Computed values

Within DFT-r2SCAN, P1 Pt1 Y1 (P-6m2, hexagonal) is found to have an Y 4d partial density of states at the Fermi level per eV per Y atom of 0.54, a Pt 5d partial density of states at the Fermi level per eV per Pt atom of 0.17 and a P 3p partial density of states at the Fermi level per eV per P atom of 0.18.
In1 S4 Zr2 (P2/m, monoclinic) was studied in r2SCAN+rVV10, where its bulk modulus B equals 38 GPa.
Within DFT-r2SCAN, Al1 Cu3 La3 (Cmcm, orthorhombic) is found to have a mean net atomic charge of La from Bader analysis of 1.13 e, a mean net atomic charge of Cu from Bader analysis of -1.11 e and a mean net atomic charge of Al from Bader analysis of -0.09 e.
Within DFT-r2SCAN, Ge4 La2 Mn1 Pt3 (P-4m2, tetragonal) is found to have a Fermi-level density of states g(EF) in the presence of SOC of 0.43 per eV per atom.
Within DFT-r2SCAN, Na1 O4 Rb3 Ti1 (P21/c, monoclinic) is found to have a me* (17° from c*) of 0.55 m_0, an electron effective mass along [010] of 0.56 m_0 and an electron m* at 17° relative to the a axis of 0.62 m_0.
Within r2SCAN+rVV10, Br4 Cd1 Ga1 I1 (C2/m, monoclinic) is found to have a first-neighbor distance r(Ga–Br) of 2.27 Å, a first-neighbor distance r(Cd–Br) of 2.65 Å and a first-neighbor distance r(Cd–I) of 2.77 Å.
Within r2SCAN+rVV10, Cl7 In3 Zr1 (Cm, monoclinic) is found to have an In 5s PDOS per atom integrated over occupied states of 1.9, an occupied In 5s band centre relative to the VBM of -2.37 eV, an In 5p PDOS per atom integrated over occupied states of 0.8, a Zr 4d PDOS per atom integrated over occupied states of 2.4, a Cl 3p PDOS per atom integrated over occupied states of 5.4 and an occupied Cl 3p band centre relative to the VBM of -3.30 eV.
Within r2SCAN+rVV10, C28H18N4O2 (P-1, triclinic) is found to have an electron DOS mass mde of 3.5 m_0, an effective density of states for electrons at room temperature of 1.7e+20 cm^-3, a spacing of the two lowest CBs of 1.09 eV, a hole eff. mass of 5.6 m_0, a hole density-of-states effective mass of 5.4 m_0 and a hole effective density of states (Nv) at room temperature of 3.1e+20 cm^-3.